## Li2SiSO6 [R3]
PET-OMat-S (machine-learned potential) results
remark: without LO-TO splitting
top zone-centre optical mode: 864 cm⁻¹

## Ga2Al3P2As3 [Cm]
GFN1-xTB (tight binding) results
remark: without LO-TO splitting
top zone-centre optical mode: 393 cm⁻¹